Calculated properties

At the GW (G0W0@PBE) level, Li₇TaO₆ (lithium tantalum oxide) (R3, no. 146) (+1.2% uniaxial strain along [0001]) shows a computed band-gap energy of 6.67 eV.